1. WS₂(0001) (P6₃/mmc) covered by Pt₂B(0001) (P6₃/mmc): r²SCAN+rVV10 shortest interfacial contact distance 2.69 Å, interfacial dipole energy 0.541 eV
2. Co₈Mn (I4/mmm): r2SCAN meta-GGA largest atom-resolved magnetic moment 3.47 μB, saturation magnetic polarisation Js 2.09 T, magnitude of the spin polarization at the Fermi level 52 %, lowest energy among non-FM spin configurations, referenced to FM 89 meV per magnetic atom